crystal	space group	system	theory	result
Cu3Au3Ta2Se8	C222	-	r2SCAN's bands fitted to HSE06's (with spin-orbit coupling)	band gap of the bands used, in HSE06 with spin-orbit coupling 1.72 eV
SnGe3O8	Cmmm	temperature: 300	Boltzmann equation in PET-MAD, on a structure that the potential relaxed and DFT didn't	mean lattice thermal conductivity at 300 K by the Boltzmann equation in a learned potential 27.90 W/(m K); lattice thermal conductivity in its best direction at 300 K by the Boltzmann equation in a learned potential 35.65 W/(m K); lattice thermal conductivity in its worst direction at 300 K by the Boltzmann equation in a learned potential 22.40 W/(m K); ratio of the best direction's lattice thermal conductivity to the worst's at 300 K by the Boltzmann equation in a learned potential 1.59; mean lattice thermal conductivity with one isotope of each element at 300 K by the Boltzmann equation in a learned potential 29.16 W/(m K); mean width of the phonons, as a share of their frequency, at 300 K by the Boltzmann equation in a learned potential 0.98 %